{"compound": "amorphous In-Ga-Zn oxide (In:Ga:Zn = 1:4:1)", "system": "Ga atom (bonded to 4 O; 3.03 Å from the defect) at an O vacancy (charge +2; the missing O was bonded to 2 Ga and 1 Zn; nearest metals Ga at 2.1 Å, Ga at 2.4 Å, Ga at 2.8 Å, Ga at 3.0 Å and Zn at 3.2 Å)", "method": "DFT-r2SCAN", "remark": "such values missed their lab check; a learned potential made the glass", "quadrupole coupling C_Q of ⁷¹Ga [MHz]": -32.3, "field-gradient asymmetry η": 0.66}
{"compound": "amorphous oxide of Ga and Zn in the atomic ratio 2:1", "system": "Ga atom (bonded to 4 O; 3.51 Å from the defect) at an O vacancy with one H 2.8 Å away (charge -1; as H on metal; the missing O was bonded to 2 Ga and 1 Zn; the metals nearest to the vacant site are Ga at 1.5 Å, Ga at 1.5 Å, Zn at 2.6 Å, Ga at 3.5 Å and Zn at 3.5 Å)", "method": "HSE06 on r2SCAN geometries", "remark": "such values missed their lab check; a learned potential made the glass; metals trap two of the electrons", "quadrupole coupling C_Q of ⁷¹Ga [MHz]": 9.4}
{"compound": "a-InGaZnO4 (low density, 5.53 g/cc)", "system": "Ga atom (bonded to 4 O; 3.13 Å from the defect) at an O vacancy holding two H (charge 0; as two H on metals; the missing O was bonded to 3 In and 1 Ga; nearest metals Ga at 1.9 Å, In at 2.3 Å, In at 2.4 Å, In at 2.8 Å and Zn at 3.3 Å)", "method": "HSE06 on r2SCAN geometries", "remark": "such values missed their lab check; a learned potential made the glass; includes a lasting rearrangement of the glass", "quadrupole coupling C_Q of ⁷¹Ga [MHz]": -14.8}
{"compound": "amorphous oxide of Ga and Zn in the atomic ratio 5:1", "system": "Ga atom (bonded to 5 O at 1.88 to 2.07 Å), defect-free, quenched sample 5", "method": "DFT-r2SCAN", "remark": "such values missed their lab check; a learned potential made the glass", "quadrupole coupling C_Q of ⁷¹Ga [MHz]": 9.3, "field-gradient asymmetry η": 0.50}